{"formula": "ordered Ga0.5Al0.5As0.5Sb0.5", "sg": "Pmm2", "case": "-1.6% biaxial strain in the (001) plane", "xc": "r2SCAN", "distance from Sb to its farthest first-shell neighbor [Å]": 2.624, "strain perpendicular to the (001) plane [%]": 1.408}